zinc-blende GaAs (space group F-43m), W on Ga's site, charge +1, 2 unpaired electrons, no free-carrier scattering, 1e20 defects/cm³ by r²SCAN + T-matrix and Boltzmann transport (remark: this method missed its lab check on dopants that give free carriers; the defect's scattering is probably a little low; leaves out scattering by the defect's spin or reorientation) => mean phonon-defect scattering rate τ⁻¹ at 0.5 THz from the force-constant perturbation VK alone 0.014 ns⁻¹, mean phonon-defect scattering rate τ⁻¹ at 1 THz from the force-constant perturbation VK alone 0.30 ns⁻¹, mean phonon-defect scattering rate τ⁻¹ at 1.5 THz from the force-constant perturbation VK alone 2.3 ns⁻¹, mean phonon-defect scattering rate τ⁻¹ at 2 THz from the force-constant perturbation VK alone 14 ns⁻¹, mean phonon-defect scattering rate τ⁻¹ at 3 THz from the force-constant perturbation VK alone 21 ns⁻¹, mean phonon-defect scattering rate τ⁻¹ at 4 THz from the force-constant perturbation VK alone 4.6 ns⁻¹
H-terminated Si(001)-(2×1), band of the bend of SiH bonded to two Si (the higher in wavenumber of 2 such; one mode per cell) at the reacting site after the step H* + H* → H2(g) (with both atoms from the first of two neighbouring top atoms that aren't dimerised (SiH-H and SiH-H); each site atom also has an outer H), 2.4 nm² cell by r²SCAN+rVV10 (remark: not checked against measurements; this method's intensities are noisy on Si and Ge, and weak ones by twofold or more; the product may have lower forms) => IR band intensity per simulation cell (electric field along the surface normal) 0.0 km/mol
4H-SiC, Li atom occupying a Si lattice site, 4H polytype, quasi-cubic (k) Si site, charge -3, no free-carrier scattering, averaged over directions by PBEsol (partly with r²SCAN force constants) + T-matrix and Boltzmann transport (remark: the same calculation in r2SCAN missed its lab check on dopants that give free carriers; the defect's scattering is probably a little low) => n_defect for a 10% reduction in κL at 300 K 1.4e+19 cm^-3, n_defect for a 50% reduction in κL at 300 K 2e+20 cm^-3
underdense amorphous InGaZnO4 of density 5.24 g/cm³, Ga atom (bonded to 4 O; 3.77 Å from the defect) at interstitial H (charge +1; as a hydroxyl; nearest metals Zn at 2.6 Å, In at 2.6 Å, In at 2.7 Å, Zn at 2.9 Å and Zn at 3.1 Å) by LAK on r²SCAN geometries (remark: such values missed their lab check; a learned potential made the glass) => NQCC C_Q for Ga-71 22.4 MHz
Ta at the (21-31) twin interface of hcp Ru, one solute atom per 0.93 nm² by GGA-PBEsol (remark: only its sign in r2SCAN was checked against measurements) => ΔW_sep per solute atom (Rice-Wang), as-cleaved solute site, negative for embrittlement 0.06 eV
dried a-SiO2 with strained, exposed Si atoms and 1.4 free OH groups per nm², C atom (bonded to N and 2 C; C-N 1.38 Å, C-C 1.40 Å) of intact adsorbed benzotriazole, coverage 0.69 per nm² by HSE06 ΔSCF on r²SCAN+rVV10 geometries (remark: its lab check passed, but had no case like this; one small patch, and a learned potential made the glass; the surface is metastable, as it has a lower form) => C 1s BE (vs. E_vac of the adsorbate-free surface, one-point calibration to experiment) 292.81 eV
TaSi2 (space group P6222), Ni migration by the vacancy mechanism, on Ta's site, paired with a vacancy of Ta by RPBE on r²SCAN geometries (remark: the same calculation in r2SCAN missed its lab check; an upper bound) => extrinsic diffusion activation energy (fixed vacancy concentration) 4.84 eV
gaseous PH2Br, name: bromophosphine by ωB97M-V//ωB97X-D3(BJ) => contribution of bromine 4p atomic orbitals to the molecular orbital that loses an electron on vertical ionization 52 %, contribution of phosphorus 3p atomic orbitals to the molecular orbital that loses an electron on vertical ionization 33 %, contribution of phosphorus 3s atomic orbitals to the molecular orbital that loses an electron on vertical ionization 9 %, contribution of hydrogen 1s atomic orbitals to the molecular orbital that loses an electron on vertical ionization 6 %, RMS radius of the orbital vacated by vertical ionization 1.8 Å
a-Si3N4 slab terminated by NH2 (4.3 nm⁻²) and NH (4.3 nm⁻²), reaction [C5H7O2]* + HfCp2Cl2 → Cl* + [C5H7O2]Hf(C5H5)2Cl (HfCp2Cl2 = dichlorobis(cyclopentadienyl)hafnium) at a full inhibitor layer of acetylacetone (enol) (bound by Hacac + NH2* → C5H7O2* + NH3; 3.4 per nm²), 1.16 nm² cell by optB88-vdW//r²SCAN+rVV10 (remark: not checked against measurements; from a constrained structure, not a true saddle; its edge-sharing tetrahedra may be unusually reactive; one patch of a glass that a learned potential made; the slab has a lower form) => ETS − E(separated reactants) 4.73 eV, ΔE‡ (from the adsorbed state) 5.68 eV
reaction Ir(C2H4)(Cp)* → Ir(C2H4)* + (Cp)* on IrAl(110) by non-spin-polarized r²SCAN+rVV10//rev-vdW-DF2 in VASP (remark: the same calculation in rev-vdW-DF2 missed its lab check; these minima needn't be the lowest) => Ea,fwd (from the adjacent pre-TS minimum) 0.812 eV, ETS − E(local minimum just after the TS) 0.099 eV
formation of CH3CC* and an adsorbed hydrogen atom from CH3CCH* on silicon-terminated C49-type TiSi2(021) (Miller indices for a < c < b) by r²SCAN+rVV10//rev-vdW-DF2 (remark: the same calculation in rev-vdW-DF2 missed its lab check) => reaction barrier measured from the adsorbed reactant 0.57 eV, transition-state energy relative to the gas-phase reactant -1.86 eV
In-site-doped InAs (F-43m) with 6.6×10²⁰ Sn atoms per cm³ (3.7% of that sublattice), periodic array of neutral dopants, at the undoped r2SCAN+rVV10 lattice, no spin-orbit coupling by LAK on r²SCAN geometries (remark: the same calculation in HSE06 missed its lab check; the band is ill-defined at some k-points; the Fermi level is uncertain; the sampled k-points may miss some valleys) => EF − E_VBM 1.759 eV, upward shift of the absorption onset energy 1.291 eV